compound, space group, theory, result
monoclinic C8H8CdN4S2, No. 15, r2SCAN + spin-orbit coupling, valence spin splitting 0.00 meV; valence spin splitting coefficient α 0.00 eV Å; conduction spin splitting 0.00 meV; conduction spin splitting coefficient α 0.00 eV Å
tetragonal Zr2CoPt3Si4, No. 115, r2SCAN, states at the Fermi level 0.15 per eV per atom
triclinic Ba6Co25S27, No. 2, r2SCAN shifted to the HSE06 gap, calculated onset above band gap 0.05 eV; onset of direct absorption at 10 per μm 1.25 eV; direct absorption at 589 nm 41 per μm; efficiency of an ideal solar cell 0.5 μm thick by direct absorption 29.6 %
cubic CaYZnIn, No. 216, r2SCAN, plasma frequency 4.05 eV; rms Fermi velocity 6.34 ×10⁵ m/s; resistivity times mean free path 20.3 ×10⁻¹⁶ Ω m²
rhombohedral Y8C3NS4, No. 166, r2SCAN, nearest neighbours (Y–C) 2.51 Å; nearest neighbours (Y–N) 2.52 Å; nearest neighbours (Y–S) 2.79 Å
trigonal Co2Pd, No. 164, r2SCAN, unscreened plasma energy of free electrons 6.61 eV; least unscreened plasma energy over polarisations 5.66 eV; plasmonic quality −ε1/ε2 at 633 nm 0.84; sunlight absorbed by an opaque piece 26 %; daylight through a 10 nm film 20 %; width of hyperbolic range 0.00 eV
trigonal PbCrAsO6, No. 149, HSE06, calculated band gap 0.98 eV
ScTiAg4, P4/mmm, r2SCAN, mean Bader basin volume (Sc) 11.2 Å³; mean Bader basin volume (Ti) 11.7 Å³; mean Bader basin volume (Ag) 20.9 Å³